Simulation summary

Compound & Symmetry & Functional & Remark & Mixing energy relative to BaCdF4 and SrCdF4 in the Cmc21 structure [meV/atom] \\
\hline
ordered Ba0.5Sr0.5CdF4 & #8 & WC & doubtful: the cell and its end members may not have kept one structure & 4.857 \\